Simulation summary

r2SCAN+rVV10 predicts that the etch step (*NH)2(*O)Si(OH) + HF(g) → (*NH)2(*O)SiF + H2O(g) (HF replacing OH) on non-crystalline Si2N2O with functional groups at areal densities of 1.7 nm⁻² (NH2), 3.4 nm⁻² (OH) and 3.4 nm⁻² (NH) (at the silicon atom that originally has 1.62 and 1.66 Å Si-O bonds and 1.70 and 1.73 Å Si-N bonds, losing the 1.62 Å bond, 1.18 nm² per cell) (remark: its edge-sharing tetrahedra may be unusually reactive; one patch of a glass that a learned potential made; one site of one small amorphous model; the surface is metastable, as it has a lower form) has a highest occupied level of the slab (after the step, with any gaseous product gone, relative to vacuum) of -5.53 eV, a lowest unoccupied level of the slab (after the step, with any gaseous product gone, relative to vacuum) of -1.09 eV and a change in the cell's outward dipole (after the step, with any gaseous product gone, from the surface before the step) of 0.04 e Å.
RPBE predicts that a regular Si-O bond near the interface of Al2O3 on Si(001) (0.0 Å into the Si from interface 1, the upper (001) face of Si against Al2O3, total charge 0, reaction: Si-O + H2 → Si-H + H-O) (remark: one path at one site in one model; not checked against measurements) has a forward barrier of 2.28 eV, a reverse barrier of 0.42 eV and a reaction energy (final less initial state) of 1.86 eV.
LAK + a Boltzmann-Landauer line model gives a polycrystalline L12 Al3Sc interconnect line with a 1 nm nonconducting liner (trench twice as deep as wide, 295 K, diffuse walls, grain length a third of the conductor's width) (remark: not checked against measurements; some of the line model's inputs missed their lab checks; the grain boundaries' resistance may depend on the cell) a resistance per length (12 nm wide trench) of 3120 Ω/μm.
a collision-limit estimate on PBE0-D3(BJ) gives the gas-phase reaction Ru(CO)4(PF3) → Ru(CO)3(PF3) + CO (remark: not checked against measurements) a log10 of an upper bound on the high-pressure rate constant in s⁻¹ (200 °C) of 0.9, a log10 of an upper bound on the high-pressure rate constant in s⁻¹ (300 °C) of 3.8 and a log10 of an upper bound on the high-pressure rate constant in s⁻¹ (400 °C) of 5.8.
HSE06 predicts that interstitial O near the interface of amorphous SiO2 on amorphous InGaZnO4 (2.9 Å into the amorphous InGaZnO4 from interface 2, bonded to 2 O + 1 Zn at charge +2, bonded to 1 In + 1 Si + 2 Zn at charge -2, Fermi level at the VBM of amorphous InGaZnO4, against O2 molecules) (remark: one site in one model; its depth differs with its charge; not checked against measurements) has a formation energy (charge +1) of -0.30 eV and a formation energy (charge -1) of 3.11 eV.
rev-vdW-DF2//r2SCAN+rVV10 gives the reaction 1/2 O2(g) → O(surface) on Al(100) + 6.3 O/nm² (adsorbed on the bare surface) (cell area 1.27 nm²) (remark: r2SCAN+rVV10 missed its lab check; a rebuilt layer, which a real surface needn't reach) a mean reaction energy (from zero up to this coverage) of -4.71 eV and a mean reaction energy (from 3.1 per nm² up to this coverage) of -4.84 eV.
HSE06 on r2SCAN geometries gives substitutional Fe on the Si site at the 30° Shockley partial dislocation in silicon (No. 227) (Burgers vector 1/6⟨112⟩, line along ⟨110⟩, glide plane (111), core structure: glide set, with its core atoms paired along the line, one defect per 15.4 Å of line) (remark: the same calculation in r2SCAN missed its lab check) a binding energy to the dislocation (positive if they attract, Fermi level 0.16 eV above the valence band) of 0.93 eV and a binding energy to the dislocation (positive if they attract, Fermi level 1.11 eV above the valence band) of 0.85 eV.
r2SCAN on r2SCAN+rVV10 geometries gives the reaction Si-C + H2O → Si-OH + H-C of one molecule with one Si-C bond in amorphous SiOCN with 11% H (modelled as Si40O40N18C10H14) (at the bond with the lowest transition state found) (remark: barely checked against measurements; the glass is a bond-switching model; probably about 0.2 eV too low, to judge by coupled cluster on molecules) an activation barrier (from the molecule's lowest state beside the bond) of 1.08 eV.
CCSD(T)//ωB97X-D3(BJ) predicts that the gas-phase dissociative electron attachment e⁻ + BMe2(OMe) → BMe(OMe)⁻ + CH3 (remark: not checked against measurements) has a thermochemical threshold energy at 0 K of 4.11 eV.
transition-state theory on r2SCAN+rVV10 with PBEsol's prefactor predicts that a single Rh adatom on Rh(111) with Si in a quarter of its top layer (remark: not checked against measurements; the program warned about an electronic state; the slab's magnetism may be an artefact; the added element's arrangement is assumed; the prefactor is assumed, and may be tenfold off) has a rate per path of exchange with a surface atom (25 °C) of 0.0019 s⁻¹, a rate per path of exchange with a surface atom (100 °C) of 2.1 s⁻¹, a rate per path of exchange with a surface atom (250 °C) of 6400 s⁻¹ and a rate per path of exchange with a surface atom (400 °C) of 550000 s⁻¹.
r2SCAN-D4//ωB97X-D3(BJ) gives the gas-phase dissociative electron attachment e⁻ + dmbd → CH3C(CH2)CCH2⁻ + CH3 (parent molecule: 2,3-dimethyl-1,3-butadiene) (remark: not checked against measurements) a thermochemical threshold energy at 0 K of 2.85 eV.
transition-state theory on r2SCAN+rVV10 predicts that the reaction HfCl4 → HfCl3* + Cl* at a full inhibitor layer of acetylacetone (enol) (bound by Hacac + OH* → C5H7O2* + H2O; 2.5 per nm²) on disordered RuO2 layer on Ru(0001), with 3.8 OH per nm² (a model of ruthenium's native oxide) (1.57 nm² cell, gas at 10 Pa) (remark: not checked against measurements; one patch of a glass that a learned potential made; with estimated vibrations) has a log10 of the prefactor of the reaction from the adsorbed state in s⁻¹ (250 °C) of 13.1 and a log10 of the rate constant of the reaction from the adsorbed state in s⁻¹ (250 °C) of 3.9.
ωB97M-V//ωB97X-D3(BJ) gives the gas-phase electron-impact dissociative ionization e + RuI2(CO)4 → RuI(CO)4⁺ + I + 2e (remark: not checked against measurements; includes a large, rough spin-orbit shift) a thermochemical threshold energy at 0 K of 9.62 eV.
r2SCAN+rVV10 predicts that polar orthorhombic (Pca21) ZrO2 with Ba on 3.12% of the cation sites and compensating vacancies on 1.56% of the O sites ((001) film at +1% biaxial strain, one quasi-random Zr31BaO63 cell) (remark: not checked against measurements) has a mean static permittivity (at fixed strain) of 26.5, a static permittivity normal to the film (at fixed strain) of 28.6, a mean optical permittivity of 5.02, a static permittivity along the long axis a (at fixed strain) of 22.7, a static permittivity along b (at fixed strain) of 28.3 and a static permittivity along the polar axis c (at fixed strain) of 28.6.
ωB97M-V//ωB97X-D3(BJ) predicts that gaseous Ti(OEt)4 (name: tetraethoxotitanium) has a change in the cation's energy on relaxing from the neutral's geometry of -0.87 eV.
r²SCAN predicts that an O atom (bonded to 3 Ga and 1 Zn; to 3 Ga without the defect; 3.33 Å from the defect) at an O vacancy holding one H (charge -1; as H on metal; the missing O was bonded to 3 Ga; nearest metals Ga at 1.8 Å, Ga at 1.9 Å, Ga at 2.3 Å, Zn at 3.1 Å and Zn at 3.2 Å) in amorphous Ga-Zn oxide (Ga:Zn = 1:1) (remark: not checked against measurements; a learned potential made the glass; metals trap two of the electrons, and in HSE06 such forms are almost never as stable as charge +1; without the cell's charged background, about 0.2 eV higher per unit of positive charge; with the core hole its sign may differ) has an initial-state O 1s binding-energy shift (relative to its element's mean in the defect-free film) of -0.31 eV and an initial-state O 1s binding-energy shift (relative to the same atom without the defect) of -0.43 eV.